{"formula": "α-cristobalite SiO2(101) slab bearing 4.9 single silanols (≡Si-OH) per square nanometer of surface", "case": "band of the N-H stretch of hydrogen-bonded NH2 bonded to Mo (one mode per cell) at the reacting site after the step O-MoOCl3* + NH3 → O-MoOCl2(NH2)* + HCl (earlier: MoOCl4 binds at O-H and loses Cl as HCl), lateral cell size 1.6 nm²", "xc": "rev-vdW-DF2", "remark": "such values missed their lab check in r2SCAN+rVV10; the product may have lower forms", "harmonic wavenumber [cm-1]": 3176}
{"formula": "aqueous cleavage of the Ge-Ge bond of GeH2-Ge on an edge of a ten-atom cage cut from germanium and capped with H, as on a (100) face (a cluster model of germanium) by HF", "case": "with 3 extra explicit water molecules and 1 M etchant, via a direct route with no adduct, other than the lowest route identified", "xc": "ωB97M-V/C-PCM//B3LYP-D4", "remark": "this method missed its lab check; ωB97M-V's barriers for Ge and SiGe are far above those from measured etch rates", "Gibbs energy barrier at 25 °C (largest rise from the reactants or any minimum reached first) [kJ/mol]": 190.1}